Computed values

rhombohedral Ba2BiNbO6 (R-3) was studied in HSE06, where its volume equals 16 Å³/atom.
Within rVV10, trigonal Sn2PtS3Se3 (P3m1) is found to have a calculated band gap of 0.0 eV.
Ag4CaP2 (R-3m) was studied in PET-OMat-S (machine-learned potential) (remark: without LO-TO splitting), where its top optical phonon equals 210 cm-1.
Within PET-MAD-S 1.6 (machine-learned potential), tetragonal Fr2ZnF5 (P4/mmm) (remark: without LO-TO splitting) is found to have a top optical phonon of 365 cm-1.